First-principles data

IrRh7 (Fm-3m) / HISS / computed electronic band gap: 0.00 eV
TiCo₂In (Fm3̄m), using the HfCo₂In cell parameters / WC / magnetic moment per atom: 0.28 μB per atom
Ca₃MoO₆ (C2/m) / HSE06+BSE / ground-state direct-exciton binding energy: 1.337 eV / lowest bright exciton energy: 3.054 eV
Ge₃As₄ (I4̄3d), using the Zr₃As₄ cell parameters / HSE06 / computed electronic band gap: 0.00 eV